Task: estimate the r²SCAN result for intermetallic CsPt₂In (C2/c, No. 15).
Answer: mean atomic volume 25.8 A^3/atom

Q: What does r2SCAN+rVV10 give for CrAlO₄F (P4₁2₁2, No. 92)?
A: The mean atomic volume is 13.5 A^3/atom.